Computed values

Within RPA@r2SCAN, WSe3O12 in C2 is found to have a mixing energy relative to SeO3 and WO3 in the P6322 structure of -20.33 meV per atom.